Computed values

- Zn at the coincidence boundary between Cu (111) and 3C-SiC (-1-1-1) terminated by C, 0.72 nm² of interface per solute atom, surface cell ratio 13:9, relative rotation 13.9°, residual SiC strain -1.4% / -1.4%: r2SCAN meta-GGA (remark: not checked against measurements; an idealized interface, with no sites tried inside the SiC) free-surface segregation energy from a substitutional site in bulk Cu (negative if bound) (solute on the Cu fracture surface) -0.24 eV
- Hf at the coincidence interface of Cu(111) with two sheets of graphene, 1 solute atom/0.66 nm², supercell matching 12:13 surface cells, rotation θ = 16.1°, ε(graphene) = -1.5%, -1.5%: r2SCAN+rVV10 (remark: not checked against measurements; an idealized interface, with no sites tried inside the graphene) free-surface segregation energy from a substitutional site in bulk Cu (negative if bound) (solute on the Cu fracture surface) -0.11 eV
- V segregated at the Σ5 (210)[001] symmetric tilt grain boundary in fcc Cu, solute coverage of one atom per 0.86 nm²: r2SCAN meta-GGA (remark: not checked against measurements) free-surface segregation energy from a substitutional site in bulk Cu (negative if bound) (solute left where the cleavage finds it) 0.10 eV
- bromine at the coincidence-lattice interface of copper (111) with the (0001) face of β-phase Si3N4, 0.50 nm² of interface per solute atom, surface cell ratio 9:1, relative rotation 0°, residual Si3N4 strain -0.3% / -0.3%: r2SCAN meta-GGA (remark: not checked against measurements; an idealized interface, with no sites tried inside the Si3N4; may not be fully relaxed; the conductor would break within itself first; the fracture surfaces are metastable; includes a transfer of charge that parted faces wouldn't have) free-surface segregation energy from a substitutional site in bulk Cu (negative if bound) (solute on the Si3N4 fracture surface) -3.52 eV
- Cr at the Cu(111)/TaN(0001) coincidence interface with Ta-terminated WC-type TaN, 0.66 nm² of interface per solute atom, surface cell ratio 4:3, relative rotation 30°, residual TaN strain -0.6% / -0.6%: r2SCAN meta-GGA (remark: not checked against measurements; an idealized interface, with no sites tried inside the TaN; the host has moments that may be an artifact; the conductor would break within itself first) free-surface segregation energy from a substitutional site in bulk Cu (negative if bound) (solute on the Cu fracture surface) -0.10 eV
- W impurity at the coincidence interface of (111)-oriented Cu and (0001)-oriented Ti, Γ = 1/0.66 atoms/nm², 4:3 interface supercell, twisted by 30°, Ti lattice strained -0.6% and -0.6%: r2SCAN meta-GGA (remark: not checked against measurements; an idealized interface, with no sites tried inside the Ti; the conductor would break within itself first) free-surface segregation energy from a substitutional site in bulk Cu (negative if bound) (solute on the Ti fracture surface) 0.53 eV
- Cl at the coincidence interface of Cu(111) with two sheets of 2H-MoS2, 1.04 nm² of interface per solute atom, surface cell ratio 19:12, relative rotation 6.6°, residual MoS2 strain -0.2% / -0.2%: r2SCAN+rVV10 (remark: not checked against measurements; an idealized interface, with no sites tried inside the MoS2; includes a transfer of charge that parted faces wouldn't have) free-surface segregation energy from a substitutional site in bulk Cu (negative if bound) (solute on the MoS2 fracture surface) -1.11 eV